First-principles data

O on N's site next to Sc on Al's site in wurtzite AlN (space group P63mc) (charge 0, spin 1/2, about C1 symmetry, nucleus: N with 4 Al at 1.87 to 1.90 Å, 3.6 Å from the atom with the most spin) was studied in HSE, where its principal component of A(¹⁴N) with the smallest absolute value equals 24.5 MHz, its intermediate-magnitude principal value of the ¹⁴N hyperfine tensor equals 24.7 MHz, its largest-magnitude principal component of the nitrogen-14 hyperfine interaction equals 29.6 MHz and its core-polarization contribution to the ¹⁴N isotropic hyperfine coupling constant equals -1.05 MHz.